formula, space group, method, result
orthorhombic Sc5Si2Sb2, "Cmce, no. 64", DFT (r2SCAN), heat of formation -0.98 eV atom⁻¹
monoclinic Pd8AgAu2, "C2/m, no. 12", DFT (r2SCAN), calculated density 13.10 g/cm^3; energy relative to the most stable decomposition products 15 meV atom⁻¹; cohesion energy 3.91 eV atom⁻¹; density of states at the Fermi energy 1.02 per eV per atom